Simulation summary

| Formula | Space group | System | Method | Remark | Result |
|---|---|---|---|---|---|
| CrB-type NbB(100) surface | - | 8.2 Å film | HSE06 | doubtful: it includes the strain energy of another functional's geometry | surface energy γ 4.26 J m-2 |
| IrBa | P6₃/mmc | - | HSE12s | - | calculated band gap E_g 0.00 eV |
| ZnCuRhHf(110) surface | F4̄3m | 6.6 Å film | HSE06 | - | work function Φ 4.20 eV |
| HgPd(110) surface | P2₁3 | 11.0 Å film | PBEsol | - | calculated band gap E_g 0.00 eV |
| GaInCo₄Fe₂ | P4/mmm | - | PBEsol | - | magnetization M 1.26 μB per atom |
| W₂V₂CN₃ | Fmm2 | phosphorus replacing nitrogen (P_N) (next to 4 V and 2 W), 1 in 9 | optPBE-vdW | doubtful: it includes the strain energy of another functional's geometry | substitution energy 2.41 eV |
| Bi₂SnGa₂ | I4/mmm | indium replacing tin (In_Sn), 1 in 5 | HSE06 | - | mean density of states in a window of roughly ±0.4 eV centred on E_F 0.483 states/eV per atom |
| Zn₃AgAu₁₂ | P4/mmm | - | PBEsol | - | mean density of states in a window of roughly ±0.4 eV centred on E_F 0.297 states/eV per atom |